Computed values

Crystal; Functional; Remark; Thermochemical threshold energy at 0 K [eV]
the gas-phase dissociative electron attachment e⁻ + ClO2 → ClO + O⁻; CCSD(T)//ωB97X-D3(BJ); not checked against measurements; 1.03